Calculations on the reaction MoCp(CO)2(NO)(g) + 3/4 chd(g) → Mo(s) + 3/4 C6H6(g) + CpH(g) + 3/2 CO2(g) + 1/2 HCN(g) + 1/4 N2(g) (chd: 1,3-cyclohexadiene) with ωB97M(2) with measured sublimation enthalpies (remark: the same calculation in ωB97M-V missed its lab check) yield a reaction enthalpy at 298 K of -1.62 eV.
With HSE06 ΔSCF on r²SCAN+rVV10 geometries, we obtain for a surface O atom (bonded to H and Al, and to Si of the adsorbate; 0.2 Å below the adsorbate-free surface's top heavy atom) beside intact adsorbed SiF4 on amorphous Al₂O₃ with a surface OH density of 7.2 nm⁻² (surface coverage 0.90 nm⁻²) (remark: its lab check passed, but had no case like this; one small patch, and a learned potential made the glass; the surface is metastable, as it has a lower form; a bond of the surface opens) a core-level O 1s binding energy (from the vacuum level of the adsorbate-free surface, calibrated to one measured line) of 539.43 eV and a core-level O 1s binding-energy shift (relative to the substrate's own line) of 3.44 eV.
Calculations on Re on La's site in hexagonal La2O3 (P-3m1) with HSE06 hybrid DFT (remark: spin-orbit coupling matters here, and is left out; less sure for a partly filled d or f shell; r2SCAN misplaces the host's 4f levels; the host's gap may be too narrow) yield a transition level above valence band (0/-1) of 3.43 eV, a transition level below conduction band (0/-1) of 1.84 eV, a transition level above valence band (-1/-2) of 4.63 eV, a transition level below conduction band (-1/-2) of 0.65 eV, a transition level above valence band (-2/-4) of 4.74 eV and a transition level below conduction band (-2/-4) of 0.54 eV.
Calculations on Ti(OiPr)4 adsorbed on bare cubic TaN(100), distorted (coverage 0.65 per nm², intact) with r²SCAN+rVV10 (remark: the thin slab distorts; the surface is metastable, as it has a lower form) yield a deformation energy of the surface of 1.26 eV, a deformation energy of the adsorbate of 4.43 eV, an interaction energy of the deformed adsorbate and surface of -11.02 eV and a nonlocal dispersion term of the adsorption energy of -1.55 eV.
Calculations on a Ga atom (with a share of the trapped electrons; neighbours O at 1.96, 1.97 and 1.97 Å; nearest metal Zn at 2.66 Å; 1.22 Å from the defect) at an O vacancy (charge 0; the missing O was bonded to 2 Ga and 2 Zn; nearest metals Ga at 1.2 Å, Zn at 1.8 Å, Zn at 1.9 Å, Ga at 2.6 Å and Ga at 2.9 Å) in low-density amorphous InGaZnO₄ (5.53 g/cm³) with r2SCAN meta-GGA (remark: not checked against measurements; a learned potential made the glass; with the core hole its sign may differ) yield an initial-state Ga 1s binding-energy shift (relative to its element's mean in the defect-free film) of 0.81 eV and an initial-state Ga 1s binding-energy shift (relative to the same atom without the defect) of 0.30 eV.
With B2GP-PLYP-D3(BJ)//ωB97X-D3(BJ), we obtain for the gas-phase ion-pair formation e⁻ + GeCl2(NH2)2 → GeCl(NH2)2⁺ + Cl⁻ + e⁻ (remark: not checked against measurements) a thermochemical threshold energy at 0 K of 7.37 eV.
Calculations on a free-standing (011) film of 12 cation layers cut from polar orthorhombic (Pca21) ZrO2 (polar axis c, with 1 × (OH⁻ added on the positive face and H⁺ added on the negative face) per 38 Å² cell) with r²SCAN+rVV10 (remark: not checked against measurements) yield a surface stress along the cell's 5.27 Å edge (positive if tensile) of -0.03 N/m, a surface stress perpendicular to the cell's 5.27 Å edge (positive if tensile) of 3.82 N/m and a magnitude of the shear surface stress along the cell's 5.27 Å edge of 0.10 N/m.
Calculations on butanethiol adsorbed on unpassivated a-HfO₂ slab without adsorbates (surface cell area 1.19 nm², p = 10 Pa) with transition-state theory on ωB97M-V//r²SCAN+rVV10 (remark: not checked against measurements; one patch of a glass that a learned potential made) yield a log10 of the equilibrium fractional coverage by the intact molecule, ignoring reactions (250 °C) of 0.0.
With PBEsol + Landauer transport, we obtain for Si substituting for Al at the Σ5 (310)[001] symmetric tilt grain boundary in CsCl-type RuAl (3.55 solute atoms per nm²) (remark: the same calculation in r2SCAN missed its lab check on pure metals' clean boundaries; may not be converged) a specific resistance added to the clean boundary's of 0.2 fΩ m², a specific resistance of 2.45 fΩ m², a mean electron reflection probability of 76.3 % and a Landauer conductance per area of 0.3115 ×10¹⁵ S/m².
Calculations on an F atom (bonded to Ta; F-Ta 1.87 Å; one of 4 alike) of intact adsorbed TaF5 on H-covered Si(100)-p(2×1) with all dimers doubly occupied (one H per dimer Si) (surface coverage 0.85 nm⁻²) with PBEsol ΔSCF on r²SCAN+rVV10 geometries (remark: its lab check passed, but had no case like this; less sure, as electrons probably drifted into a level that the hole pulls down) yield a core-level F 1s binding energy (from the vacuum level of the adsorbate-free surface, calibrated to one measured line) of 690.54 eV.
Calculations on the etch step (*O)3TiF + HCl(g) → (*O)2TiClF···*OH (HCl adding across the Ti-O back bond; Ti in place of the reacting Si atom) on (101)-oriented α-cristobalite SiO₂ with 4.9 single surface silanol groups per square nanometer (1.63 nm² supercell) with transition-state theory on HSE06-D3(BJ)//r²SCAN+rVV10 (remark: r2SCAN+rVV10 missed its lab check on barriers) yield a log10 of the rate of crossing the barrier in s⁻¹ (from the gas at 1 Torr, per free site, 25 °C) of 0.3, a log10 of the rate of crossing the barrier in s⁻¹ (from the gas at 1 Torr, per free site, 250 °C) of 1.3, a log10 of the rate of crossing the barrier in s⁻¹ (from the gas at 1 Torr, per free site, 600 °C) of 1.9, a log10 of the rate constant of crossing the barrier in s⁻¹ (from the adsorbed state, 25 °C) of 2.5, a log10 of the rate constant of crossing the barrier in s⁻¹ (from the adsorbed state, 250 °C) of 6.7 and a log10 of the rate constant of crossing the barrier in s⁻¹ (from the adsorbed state, 600 °C) of 8.9.
Calculations on an O atom (bonded to 3 In and 1 Zn; 3.79 Å from the defect) at an O vacancy (charge 0; the missing O was bonded to 3 In and 1 Zn; nearest metals In at 1.2 Å, Zn at 2.1 Å, In at 2.3 Å, In at 3.1 Å and In at 3.2 Å) in amorphous In-Zn oxide (In:Zn = 1:2) with LAK on r²SCAN geometries (remark: such values missed their lab check; a learned potential made the glass; the structure isn't a minimum in HSE06) yield a quadrupole coupling C_Q of ¹⁷O of 4.58 MHz.